Sc<sub>4</sub>As<sub>3</sub>S (Cmmm)
functional: HISS
remark: without LO-TO splitting
top zone-centre optical mode: 302 cm^-1